Computed values

[HSE06+D3(BJ)] ThOHCl [No. 166]: computed lowest direct bandgap = 5.499 eV, m_h* (harmonic average over directions) = 0.919 m0